DFT results

compound  symmetry  case  functional  remark  result
lutetium polonide  #225  point defect Zr$_\text{Lu}$, 1 out of 16  r2SCAN+D3(BJ)  -  substitution energy E$_{sub}$ 1.18 eV
Hf3VZn8  Cm  Ga substituting for Zn (site 2 of 4), 1 in 24  DFT (PBEsol)  -  substitution energy E$_{sub}$ -0.45 eV
americium diiodide  #14  -  r2SCAN+SOC  -  magnetization M 2.29 μB/atom
Zn$_{3}$Ni$_{2}$Y  #191  point defect Hf$_\text{Y}$, 1 out of 6  DFT (LDA)  -  density of states within about 0.4 eV of the Fermi energy 0.601 states/eV per atom
NiCoRu (010)  #25  5.3 Å thick  DFT (r2SCAN)  -  calculated bandgap 0.00 eV
NiRu$_{4}$Y$_{5}$ (110)  #123  7.1 Å thick  hybrid DFT (HSE06)  -  density of states within about 0.2 eV of the Fermi energy 0.695 states/eV per atom
AlPtU (10$\bar{1}$0)  #189  5.9 Å thick  PBEsol+SOC  doubtful: the cells may be in different spin or electronic states, so their differences needn't come from the stated change  magnetization M 0.70 μB/atom
Rh$_{2}$SrSiAs  #107  -  DFT (r2SCAN)  -  ΔE$_{f}$ -0.95 eV/atom